Computed values

When chalcopyrite zinc silicon nitride is calculated with PBEsol on HSE06 bands + SOC, the spherically averaged electron mobility μ_n (300 K) is 393.2 cm²/(V s), the μ_n (⊥ c, T = 300 K) is 441.6 cm²/(V s), the electron mobility μ_e in the c direction at 300 K is 296.6 cm²/(V s), the orientation-averaged mobility of holes at 300 K is 44.86 cm²/(V s), the hole mobility within the (001) plane at 300 K is 46.01 cm²/(V s) and the c-axis μ_p at 300 K is 42.56 cm²/(V s).

We ran PBEsol on HSE06 bands + SOC on MgZnO2 [P4/mmm] (+1% uniaxial strain along [110]) (remark: doubtful) and found that its spherically averaged electron mobility μ_n (300 K) is 305.1 cm²/(V s), its μ_n (∥ stress, 300 K) is 297.1 cm²/(V s) and its mean transverse electron mobility (⊥ to the loading axis, 300 K) is 309.1 cm²/(V s).

We ran PBEsol on HSE06 bands + SOC on GeSi7 [#25] ([001] axis strained uniaxially by +3%) (remark: doubtful) and found that its spherically averaged electron mobility μ_n (300 K) is 698.1 cm²/(V s), its μ_n (∥ stress, 300 K) is 1041 cm²/(V s), its mean transverse electron mobility (⊥ to the loading axis, 300 K) is 526.5 cm²/(V s), its orientation-averaged mobility of holes at 300 K is 1850 cm²/(V s), its μ_h along the stress axis at 300 K is 1791 cm²/(V s) and its 300 K mobility of holes averaged over directions perpendicular to the stress is 1880 cm²/(V s).

We ran PBEsol on HSE06 bands + SOC on bromellite (beryllium monoxide) (biaxially strained by -1.5% in the (11-20) plane) and found that its spherically averaged electron mobility μ_n (300 K) is 419.6 cm²/(V s), its average in-plane electron mobility at 300 K (strain plane) is 410.8 cm²/(V s) and its electron drift mobility at 300 K, perpendicular to the strain plane is 437.3 cm²/(V s).

We ran PBEsol on HSE06 bands + SOC on MgZnSe2 [#160] (biaxially strained by -1.2% in the (0001) plane) and found that its spherically averaged electron mobility μ_n (300 K) is 495.8 cm²/(V s), its average in-plane electron mobility at 300 K (strain plane) is 510.7 cm²/(V s), its electron drift mobility at 300 K, perpendicular to the strain plane is 465.9 cm²/(V s), its orientation-averaged mobility of holes at 300 K is 48.15 cm²/(V s), its mean μ_p within the strained plane at T = 300 K is 64.25 cm²/(V s) and its 300 K hole mobility in the direction normal to the strained plane is 15.95 cm²/(V s).

When Sc3InN4 [#123] ([001] axis strained uniaxially by +1.5%) is calculated with PBEsol on HSE06 bands + SOC, the spherically averaged electron mobility μ_n (300 K) is 366.4 cm²/(V s), the mean transverse electron mobility (⊥ to the loading axis, 300 K) is 549.5 cm²/(V s), the orientation-averaged mobility of holes at 300 K is 159.9 cm²/(V s) and the 300 K mobility of holes averaged over directions perpendicular to the stress is 232.2 cm²/(V s).

When SnGeSi4 [#119] is calculated with PBEsol on HSE06 bands + SOC (remark: doubtful), the spherically averaged electron mobility μ_n (300 K) is 712.6 cm²/(V s), the μ_n (⊥ c, T = 300 K) is 1039 cm²/(V s), the average in-plane electron mobility at 300 K (strain plane) is 1039 cm²/(V s), the orientation-averaged mobility of holes at 300 K is 4797 cm²/(V s), the c-axis μ_p at 300 K is 4178 cm²/(V s) and the 300 K hole mobility in the direction normal to the strained plane is 4178 cm²/(V s).

We ran PBEsol on HSE06 bands + SOC on Al2PAs [#156] ([0001] axis strained uniaxially by +3%) and found that its spherically averaged electron mobility μ_n (300 K) is 335.2 cm²/(V s), its μ_n (∥ stress, 300 K) is 480.4 cm²/(V s), its mean transverse electron mobility (⊥ to the loading axis, 300 K) is 262.6 cm²/(V s), its orientation-averaged mobility of holes at 300 K is 264.8 cm²/(V s), its μ_h along the stress axis at 300 K is 79.20 cm²/(V s) and its 300 K mobility of holes averaged over directions perpendicular to the stress is 357.6 cm²/(V s).

We ran PBEsol on HSE06 bands + SOC on MgCdO2 [R3m] and found that its spherically averaged electron mobility μ_n (300 K) is 200.7 cm²/(V s), its μ_n (⊥ c, T = 300 K) is 188.3 cm²/(V s) and its electron mobility μ_e in the c direction at 300 K is 225.3 cm²/(V s).

We ran PBEsol on HSE06 bands + SOC on Cd3SSe2 [#156] and found that its spherically averaged electron mobility μ_n (300 K) is 628.1 cm²/(V s), its μ_n (⊥ c, T = 300 K) is 631.7 cm²/(V s), its electron mobility μ_e in the c direction at 300 K is 620.8 cm²/(V s), its orientation-averaged mobility of holes at 300 K is 48.75 cm²/(V s), its hole mobility within the (001) plane at 300 K is 66.10 cm²/(V s) and its c-axis μ_p at 300 K is 14.04 cm²/(V s).

When KNbS2 [P-6m2] is calculated with PBEsol on HSE06 bands + SOC, the spherically averaged electron mobility μ_n (300 K) is 51.51 cm²/(V s), the μ_n (⊥ c, T = 300 K) is 69.20 cm²/(V s), the electron mobility μ_e in the c direction at 300 K is 16.10 cm²/(V s), the orientation-averaged mobility of holes at 300 K is 217.4 cm²/(V s), the hole mobility within the (001) plane at 300 K is 229.8 cm²/(V s) and the c-axis μ_p at 300 K is 192.7 cm²/(V s).

Experimentally, unstrained CdSe (zincblende, F-43m) has a hole mobility of 10 cm²/(V s) (intrinsic). Experimentally, unstrained CdSe (β, F-43m) has an electron mobility of 500 cm²/(V s) (single crystal, 300 K, largest measured, nearly pure). We ran PBEsol on HSE06 bands + SOC on zinc-blende cadmium(II) selenide ([111] axis strained uniaxially by -3%) and found that its spherically averaged electron mobility μ_n (300 K) is 771.2 cm²/(V s), its μ_n (∥ stress, 300 K) is 759.5 cm²/(V s), its mean transverse electron mobility (⊥ to the loading axis, 300 K) is 777.0 cm²/(V s), its orientation-averaged mobility of holes at 300 K is 69.45 cm²/(V s), its μ_h along the stress axis at 300 K is 127.3 cm²/(V s) and its 300 K mobility of holes averaged over directions perpendicular to the stress is 40.54 cm²/(V s).

We ran PBEsol on HSE06 bands + SOC on InGaAl2N4 [#166] and found that its spherically averaged electron mobility μ_n (300 K) is 466.1 cm²/(V s), its μ_n (⊥ c, T = 300 K) is 437.9 cm²/(V s), its electron mobility μ_e in the c direction at 300 K is 522.8 cm²/(V s), its average in-plane electron mobility at 300 K (strain plane) is 437.9 cm²/(V s), its electron drift mobility at 300 K, perpendicular to the strain plane is 522.8 cm²/(V s) and its orientation-averaged mobility of holes at 300 K is 53.60 cm²/(V s).

We ran PBEsol on HSE06 bands + SOC on TiSiC2 [#26] and found that its spherically averaged electron mobility μ_n (300 K) is 68.99 cm²/(V s) and its orientation-averaged mobility of holes at 300 K is 197.4 cm²/(V s).

We ran PBEsol on HSE06 bands + SOC on Na4SSe [#123] and found that its spherically averaged electron mobility μ_n (300 K) is 94.21 cm²/(V s), its μ_n (⊥ c, T = 300 K) is 93.89 cm²/(V s) and its electron mobility μ_e in the c direction at 300 K is 94.86 cm²/(V s).

We ran PBEsol on HSE06 bands + SOC on NaTaN2 [I-42d] and found that its spherically averaged electron mobility μ_n (300 K) is 78.40 cm²/(V s), its μ_n (⊥ c, T = 300 K) is 84.84 cm²/(V s) and its electron mobility μ_e in the c direction at 300 K is 65.53 cm²/(V s).

When PtS2 [P63mc] is calculated with PBEsol on HSE06 bands + SOC, the spherically averaged electron mobility μ_n (300 K) is 562.4 cm²/(V s), the μ_n (⊥ c, T = 300 K) is 588.6 cm²/(V s), the electron mobility μ_e in the c direction at 300 K is 509.8 cm²/(V s), the average in-plane electron mobility at 300 K (strain plane) is 588.6 cm²/(V s), the electron drift mobility at 300 K, perpendicular to the strain plane is 509.8 cm²/(V s) and the orientation-averaged mobility of holes at 300 K is 41.56 cm²/(V s).

We ran PBEsol on HSE06 bands + SOC on CsInS2 [#140] and found that its spherically averaged electron mobility μ_n (300 K) is 88.19 cm²/(V s), its μ_n (⊥ c, T = 300 K) is 74.73 cm²/(V s) and its electron mobility μ_e in the c direction at 300 K is 115.1 cm²/(V s).

When Al3PSb2 [I-4m2] is calculated with PBEsol on HSE06 bands + SOC, the spherically averaged electron mobility μ_n (300 K) is 1250 cm²/(V s), the μ_n (⊥ c, T = 300 K) is 1349 cm²/(V s), the electron mobility μ_e in the c direction at 300 K is 1051 cm²/(V s), the average in-plane electron mobility at 300 K (strain plane) is 1349 cm²/(V s), the electron drift mobility at 300 K, perpendicular to the strain plane is 1051 cm²/(V s) and the orientation-averaged mobility of holes at 300 K is 859.5 cm²/(V s).

When ZrSSe [#156] is calculated with PBEsol on HSE06 bands + SOC, the spherically averaged electron mobility μ_n (300 K) is 30.67 cm²/(V s), the μ_n (⊥ c, T = 300 K) is 38.17 cm²/(V s), the electron mobility μ_e in the c direction at 300 K is 15.67 cm²/(V s), the orientation-averaged mobility of holes at 300 K is 69.73 cm²/(V s), the hole mobility within the (001) plane at 300 K is 89.89 cm²/(V s) and the c-axis μ_p at 300 K is 29.41 cm²/(V s).

We ran PBEsol on HSE06 bands + SOC on alpha-lithium magnesium nitride [#216] and found that its spherically averaged electron mobility μ_n (300 K) is 347.5 cm²/(V s) and its orientation-averaged mobility of holes at 300 K is 23.83 cm²/(V s).

When AuScS2 [#166] is calculated with PBEsol on HSE06 bands + SOC, the spherically averaged electron mobility μ_n (300 K) is 51.15 cm²/(V s), the μ_n (⊥ c, T = 300 K) is 52.79 cm²/(V s), the electron mobility μ_e in the c direction at 300 K is 47.86 cm²/(V s), the orientation-averaged mobility of holes at 300 K is 135.6 cm²/(V s), the hole mobility within the (001) plane at 300 K is 116.3 cm²/(V s) and the c-axis μ_p at 300 K is 174.2 cm²/(V s).

Measurements on unstrained CdS (P63mc) find a hole mobility of 0.005 m²/(V s) (300 K, pure). Measurements on unstrained CdS (sphalerite, F-43m) find an electron mobility of 20 cm²/(V s). We ran PBEsol on HSE06 bands + SOC on cubic cadmium(II) sulfide [#216] (+1.5% shear deformation between [110] and [001]) and found that its spherically averaged electron mobility μ_n (300 K) is 416.8 cm²/(V s) and its orientation-averaged mobility of holes at 300 K is 33.09 cm²/(V s).

When Al2NP [#8] ([100] axis strained uniaxially by -1%) is calculated with PBEsol on HSE06 bands + SOC, the spherically averaged electron mobility μ_n (300 K) is 508.4 cm²/(V s), the μ_n (∥ stress, 300 K) is 438.3 cm²/(V s), the mean transverse electron mobility (⊥ to the loading axis, 300 K) is 543.4 cm²/(V s), the orientation-averaged mobility of holes at 300 K is 88.93 cm²/(V s), the μ_h along the stress axis at 300 K is 39.48 cm²/(V s) and the 300 K mobility of holes averaged over directions perpendicular to the stress is 113.7 cm²/(V s).

When LiZrRuP [F-43m] is calculated with PBEsol on HSE06 bands + SOC, the spherically averaged electron mobility μ_n (300 K) is 26.23 cm²/(V s) and the orientation-averaged mobility of holes at 300 K is 104.0 cm²/(V s).

We ran PBEsol on HSE06 bands + SOC on SrMg2As2 [P-3m1] and found that its spherically averaged electron mobility μ_n (300 K) is 81.09 cm²/(V s), its μ_n (⊥ c, T = 300 K) is 107.9 cm²/(V s), its electron mobility μ_e in the c direction at 300 K is 27.49 cm²/(V s), its orientation-averaged mobility of holes at 300 K is 73.05 cm²/(V s), its hole mobility within the (001) plane at 300 K is 76.83 cm²/(V s) and its c-axis μ_p at 300 K is 65.48 cm²/(V s).

Experiment gives In0.75Al0.25N (alloy, P63mc) an electron mobility of 2 cm²/(V s) (film, 8e+19 carriers per cm³). We ran PBEsol on HSE06 bands + SOC on In3AlN4 [#215] and found that its spherically averaged electron mobility μ_n (300 K) is 1703 cm²/(V s), its average in-plane electron mobility at 300 K (strain plane) is 1703 cm²/(V s), its electron drift mobility at 300 K, perpendicular to the strain plane is 1703 cm²/(V s), its orientation-averaged mobility of holes at 300 K is 18.37 cm²/(V s), its mean μ_p within the strained plane at T = 300 K is 18.37 cm²/(V s) and its 300 K hole mobility in the direction normal to the strained plane is 18.37 cm²/(V s).

We ran PBEsol on HSE06 bands + SOC on YScInN3 [I4mm] (remark: doubtful) and found that its spherically averaged electron mobility μ_n (300 K) is 154.2 cm²/(V s), its μ_n (⊥ c, T = 300 K) is 230.6 cm²/(V s), its electron mobility μ_e in the c direction at 300 K is 1.622 cm²/(V s), its average in-plane electron mobility at 300 K (strain plane) is 230.6 cm²/(V s), its electron drift mobility at 300 K, perpendicular to the strain plane is 1.622 cm²/(V s) and its orientation-averaged mobility of holes at 300 K is 97.03 cm²/(V s).

When tetragonal SiS2 [I-42d] (+1% uniaxial strain along [100]) is calculated with PBEsol on HSE06 bands + SOC, the spherically averaged electron mobility μ_n (300 K) is 125.4 cm²/(V s), the μ_n (∥ stress, 300 K) is 113.5 cm²/(V s), the mean transverse electron mobility (⊥ to the loading axis, 300 K) is 131.4 cm²/(V s), the orientation-averaged mobility of holes at 300 K is 22.72 cm²/(V s), the μ_h along the stress axis at 300 K is 20.71 cm²/(V s) and the 300 K mobility of holes averaged over directions perpendicular to the stress is 23.72 cm²/(V s).

We ran PBEsol on HSE06 bands + SOC on scandium sesquiselenide (Sc2Se3) [#166] and found that its spherically averaged electron mobility μ_n (300 K) is 43.95 cm²/(V s), its μ_n (⊥ c, T = 300 K) is 47.44 cm²/(V s), its electron mobility μ_e in the c direction at 300 K is 36.98 cm²/(V s), its orientation-averaged mobility of holes at 300 K is 34.96 cm²/(V s), its hole mobility within the (001) plane at 300 K is 17.30 cm²/(V s) and its c-axis μ_p at 300 K is 70.29 cm²/(V s).

When NaZnAs [#129] is calculated with PBEsol on HSE06 bands + SOC, the spherically averaged electron mobility μ_n (300 K) is 1040 cm²/(V s), the μ_n (⊥ c, T = 300 K) is 1082 cm²/(V s), the electron mobility μ_e in the c direction at 300 K is 954.9 cm²/(V s), the orientation-averaged mobility of holes at 300 K is 91.61 cm²/(V s), the hole mobility within the (001) plane at 300 K is 122.3 cm²/(V s) and the c-axis μ_p at 300 K is 30.23 cm²/(V s).

We ran PBEsol on HSE06 bands + SOC on Ga2AlP2As [I-4m2] (-0.75% biaxial strain in the (001) plane) and found that its spherically averaged electron mobility μ_n (300 K) is 360.8 cm²/(V s), its average in-plane electron mobility at 300 K (strain plane) is 310.4 cm²/(V s), its electron drift mobility at 300 K, perpendicular to the strain plane is 461.6 cm²/(V s), its orientation-averaged mobility of holes at 300 K is 371.2 cm²/(V s), its mean μ_p within the strained plane at T = 300 K is 411.3 cm²/(V s) and its 300 K hole mobility in the direction normal to the strained plane is 291.0 cm²/(V s).